DFT results

In-Ga-O in the amorphous phase (In:Ga at. ratio 1:5), In atom (bonded to 6 O; 2.71 Å from the defect) at interstitial H (charge +1; as a hydroxyl; nearest metals Ga at 2.5 Å, Ga at 2.6 Å, In at 2.7 Å, Ga at 3.2 Å and Ga at 3.4 Å) | LAK on r2SCAN geometries (remark: such values missed their lab check, which had only other elements; a learned potential made the glass; includes a lasting rearrangement of the glass) | C_Q(¹¹⁵In) 131 MHz
In-Zn-O in the amorphous phase (In:Zn at. ratio 2:1), In atom (bonded to 5 O at 2.05 to 2.32 Å), defect-free, quenched sample 4 | HSE06 on r2SCAN geometries (remark: such values missed their lab check, which had only other elements; a learned potential made the glass) | C_Q(¹¹⁵In) 337 MHz
amorphous multicomponent oxide with In, Ga and Zn cations in a mole ratio of 2:3:1, In atom (bonded to 5 O; 3.68 Å from the defect) at an O vacancy (charge +2; the missing O was bonded to 2 In, 1 Ga and 1 Zn; nearest metals In at 2.3 Å, In at 2.6 Å, Zn at 2.7 Å, Ga at 2.7 Å and In at 3.4 Å) | HSE06 on r2SCAN geometries (remark: such values missed their lab check, which had only other elements; a learned potential made the glass) | C_Q(¹¹⁵In) 107 MHz
amorphous multicomponent oxide with In, Ga and Zn cations in a mole ratio of 2:1:3, In atom (bonded to 6 O; 3.21 Å from the defect) at interstitial H (charge -1; as H on metal; nearest metals Zn at 1.7 Å, In at 1.8 Å, Zn at 2.7 Å, Zn at 2.8 Å and Zn at 3.0 Å) | HSE06 on r2SCAN geometries (remark: such values missed their lab check, which had only other elements; a learned potential made the glass; usually not the lowest form at this charge; includes a lasting rearrangement of the glass) | C_Q(¹¹⁵In) 94 MHz
amorphous multicomponent oxide with In, Ga and Zn cations in a mole ratio of 3:1:1, In atom (with a share of the trapped electrons; neighbours O at 2.22, 2.25, 2.29 and 2.44 Å; nearest metal Ga at 2.60 Å; 2.46 Å from the defect) at an O vacancy holding one H (charge -1; as H on metal; the missing O was bonded to 4 In; nearest metals In at 2.2 Å, In at 2.3 Å, In at 2.5 Å, In at 2.6 Å and Ga at 3.5 Å) | HSE06 on r2SCAN geometries (remark: such values missed their lab check, which had only other elements; a learned potential made the glass; it may ionize in a larger cell; metals trap two of the electrons, and in HSE06 such forms are almost never as stable as charge +1; the sign means little, as η is near 1) | C_Q(¹¹⁵In) -418 MHz | quadrupole asymmetry parameter η 0.87
amorphous multicomponent oxide with In, Ga and Zn cations in a mole ratio of 1:4:1, In atom (bonded to 6 O; 3.89 Å from the defect) at interstitial H (charge -1; as H on metal; nearest metals In at 1.7 Å, Ga at 2.6 Å, In at 2.7 Å, Ga at 2.8 Å and Zn at 2.8 Å) | HSE06 on r2SCAN geometries (remark: such values missed their lab check, which had only other elements; a learned potential made the glass; usually not the lowest form at this charge; the sign means little, as η is near 1) | C_Q(¹¹⁵In) 238 MHz
In-Zn-O in the amorphous phase (In:Zn at. ratio 1:2), In atom (bonded to 6 O; 2.61 Å from the defect) at interstitial H (charge -1; as a hydroxyl; nearest metals In at 2.4 Å, Zn at 2.5 Å, Zn at 2.5 Å, In at 2.6 Å and Zn at 3.4 Å) | HSE06 on r2SCAN geometries (remark: such values missed their lab check, which had only other elements; a learned potential made the glass; it may ionize in a larger cell; metals trap two of the electrons, and in HSE06 such forms are almost never as stable as charge +1) | C_Q(¹¹⁵In) 101 MHz
amorphous multicomponent oxide with In, Ga and Zn cations in a mole ratio of 5:1:6, In atom (bonded to 4 O; to 5 O without the defect; 2.32 Å from the defect) at an O vacancy with one H 2.7 Å away (charge -1; as H on metal; the missing O was bonded to 1 In, 1 Ga and 1 Zn; the metals nearest to the vacant site are Ga at 1.6 Å, Zn at 1.7 Å, In at 2.3 Å, Zn at 3.2 Å and Zn at 3.7 Å) | HSE06 on r2SCAN geometries (remark: such values missed their lab check, which had only other elements; a learned potential made the glass; it may ionize in a larger cell; metals trap two of the electrons, and in HSE06 such forms are almost never as stable as charge +1) | C_Q(¹¹⁵In) -321 MHz
In-Ga-O in the amorphous phase (In:Ga at. ratio 2:1), In atom (with a share of the trapped electrons; neighbours O at 2.06, 2.08, 2.29, 2.29 and 2.55 Å; nearest metal In at 2.83 Å; 2.67 Å from the defect) at interstitial H (charge -1; as a hydroxyl; nearest metals Ga at 2.5 Å, In at 2.6 Å, In at 2.7 Å, Ga at 2.8 Å and In at 3.5 Å) | LAK on r2SCAN geometries (remark: such values missed their lab check, which had only other elements; a learned potential made the glass; it may ionize in a larger cell; metals trap two of the electrons, and in HSE06 such forms are almost never as stable as charge +1) | C_Q(¹¹⁵In) 353 MHz | quadrupole asymmetry parameter η 0.62
In-Ga-O in the amorphous phase (In:Ga at. ratio 3:1), In atom (bonded to 5 O; to 6 O without the defect; 2.59 Å from the defect) at an O vacancy holding one H (charge +1; as H on metal; the missing O was bonded to 4 In; nearest metals In at 2.2 Å, In at 2.4 Å, In at 2.6 Å, In at 2.7 Å and Ga at 2.9 Å) | DFT (r2SCAN) (remark: such values missed their lab check, which had only other elements; a learned potential made the glass) | C_Q(¹¹⁵In) 167 MHz | quadrupole asymmetry parameter η 0.38
In-Zn-O in the amorphous phase (In:Zn at. ratio 5:1), In atom (bonded to 5 O; 2.63 Å from the defect) at two interstitial H from a split H2 (charge 0; as one H on metal and a hydroxyl; the metals nearest to either H are In at 1.8 Å, Zn at 2.3 Å, In at 2.6 Å, In at 2.8 Å and In at 3.2 Å) | HSE06 on r2SCAN geometries (remark: such values missed their lab check, which had only other elements; a learned potential made the glass) | C_Q(¹¹⁵In) 225 MHz
amorphous In2O3, In atom (bonded to 6 O; 2.89 Å from the defect) at interstitial H (charge -1; as H on metal; nearest metals In at 1.8 Å, In at 2.0 Å, In at 2.9 Å, In at 3.1 Å and In at 3.1 Å) | HSE06 on r2SCAN geometries (remark: such values missed their lab check, which had only other elements; a learned potential made the glass; usually not the lowest form at this charge; includes a lasting rearrangement of the glass; the sign means little, as η is near 1) | C_Q(¹¹⁵In) 134 MHz
amorphous multicomponent oxide with In, Ga and Zn cations in a mole ratio of 3:2:1, In atom (bonded to 5 O; 3.95 Å from the defect) at interstitial H (charge +1; as a hydroxyl; nearest metals Zn at 2.4 Å, In at 2.5 Å, Zn at 2.5 Å, Ga at 2.6 Å and Zn at 2.7 Å) | DFT (r2SCAN) (remark: such values missed their lab check, which had only other elements; a learned potential made the glass) | C_Q(¹¹⁵In) 290 MHz | quadrupole asymmetry parameter η 0.17
amorphous multicomponent oxide with In, Ga and Zn cations in a mole ratio of 10:1:1, In atom (bonded to 4 O; to 5 O without the defect; 2.50 Å from the defect) at an O vacancy (charge 0; the missing O was bonded to 4 In; nearest metals In at 1.4 Å, In at 2.1 Å, In at 2.2 Å, In at 2.5 Å and In at 3.8 Å) | LAK on r2SCAN geometries (remark: such values missed their lab check, which had only other elements; a learned potential made the glass; it may ionize in a larger cell) | C_Q(¹¹⁵In) 121 MHz
In-Zn-O in the amorphous phase (In:Zn at. ratio 1:1), In atom (bonded to 6 O; 3.54 Å from the defect) at interstitial H (charge -1; as H on metal; nearest metals Zn at 1.7 Å, Zn at 1.8 Å, Zn at 2.8 Å, Zn at 3.1 Å and In at 3.5 Å) | DFT (r2SCAN) (remark: such values missed their lab check, which had only other elements; a learned potential made the glass; usually not the lowest form at this charge) | C_Q(¹¹⁵In) -126 MHz | quadrupole asymmetry parameter η 0.21
amorphous In-Ga oxide (In:Ga = 1:2), In atom (bonded to 5 O; to 6 O without the defect; 3.51 Å from the defect) at an O vacancy (charge +2; the missing O was bonded to 2 Ga; nearest metals Ga at 2.2 Å, Ga at 2.7 Å, Ga at 2.9 Å, In at 3.4 Å and In at 3.5 Å) | HSE06 on r2SCAN geometries (remark: such values missed their lab check, which had only other elements; a learned potential made the glass) | C_Q(¹¹⁵In) 291 MHz
In-Zn-O in the amorphous phase (In:Zn at. ratio 1:5), In atom (bonded to 5 O; 3.83 Å from the defect) at an O vacancy (charge +2; the missing O was bonded to 4 Zn; nearest metals Zn at 1.9 Å, Zn at 2.2 Å, Zn at 2.5 Å, Zn at 2.5 Å and Zn at 3.3 Å) | DFT (r2SCAN) (remark: such values missed their lab check, which had only other elements; a learned potential made the glass) | C_Q(¹¹⁵In) 359 MHz | quadrupole asymmetry parameter η 0.28
amorphous In-Ga-Zn oxide (In:Ga:Zn = 4:1:1), In atom (neighbours O at 2.13, 2.14, 2.14, 2.23 and 2.27 Å; nearest metal Ga at 3.02 Å; 2.33 Å from the defect) at an O vacancy (charge +2; the missing O was bonded to 2 In and 1 Ga; nearest metals In at 2.3 Å, Ga at 2.6 Å, In at 2.8 Å, Zn at 3.0 Å and In at 3.8 Å) | LAK on r2SCAN geometries (remark: such values missed their lab check, which had only other elements; a learned potential made the glass) | C_Q(¹¹⁵In) 302 MHz | quadrupole asymmetry parameter η 0.32
amorphous In-Ga-Zn oxide (In:Ga:Zn = 3:1:2), In atom (bonded to 5 O; 3.59 Å from the defect) at an O vacancy with one H 2.1 Å away (charge -1; as H on metal; the missing O was bonded to 3 In; the metals nearest to the vacant site are In at 1.8 Å, In at 2.1 Å, In at 2.5 Å, In at 3.7 Å and In at 3.7 Å) | HSE06 on r2SCAN geometries (remark: such values missed their lab check, which had only other elements; a learned potential made the glass; the structure isn't a minimum in HSE06; it may ionize in a larger cell; metals trap two of the electrons, and in HSE06 such forms are almost never as stable as charge +1; the sign means little, as η is near 1) | C_Q(¹¹⁵In) 193 MHz
amorphous multicomponent oxide with In, Ga and Zn cations in a mole ratio of 5:1:3, In atom (bonded to 5 O; 2.83 Å from the defect) at an O vacancy (charge +2; the missing O was bonded to 1 In and 3 Zn; nearest metals Zn at 2.2 Å, In at 2.2 Å, Zn at 2.3 Å, Zn at 2.3 Å and In at 2.8 Å) | LAK on r2SCAN geometries (remark: such values missed their lab check, which had only other elements; a learned potential made the glass) | C_Q(¹¹⁵In) 304 MHz
amorphous multicomponent oxide with In, Ga and Zn cations in a mole ratio of 1:3:2, In atom (bonded to 5 O; 2.54 Å from the defect) at interstitial H (charge +1; as a hydroxyl; nearest metals Ga at 2.4 Å, In at 2.5 Å, In at 2.5 Å, Zn at 2.7 Å and Ga at 2.9 Å) | DFT (r2SCAN) (remark: such values missed their lab check, which had only other elements; a learned potential made the glass) | C_Q(¹¹⁵In) -249 MHz | quadrupole asymmetry parameter η 0.80
amorphous InGaZnO4 (cooled at 3 K/ps), In atom (bonded to 6 O; 3.10 Å from the defect) at interstitial H (charge -1; as H on metal; nearest metals In at 1.8 Å, Zn at 2.5 Å, Ga at 2.9 Å, In at 3.1 Å and Ga at 3.1 Å) | DFT (r2SCAN) (remark: such values missed their lab check, which had only other elements; a learned potential made the glass; usually not the lowest form at this charge; includes a lasting rearrangement of the glass) | C_Q(¹¹⁵In) -256 MHz | quadrupole asymmetry parameter η 0.81
amorphous multicomponent oxide with In, Ga and Zn cations in a mole ratio of 1:1:4, In atom (bonded to 5 O; to 6 O without the defect; 3.49 Å from the defect) at interstitial H (charge -1; as a hydroxyl; nearest metals Zn at 2.4 Å, Ga at 2.6 Å, Zn at 2.6 Å, Ga at 2.7 Å and Zn at 2.8 Å) | HSE06 on r2SCAN geometries (remark: such values missed their lab check, which had only other elements; a learned potential made the glass; the structure isn't a minimum in HSE06; it may ionize in a larger cell; metals trap two of the electrons, and in HSE06 such forms are almost never as stable as charge +1; includes a lasting rearrangement of the glass) | C_Q(¹¹⁵In) 407 MHz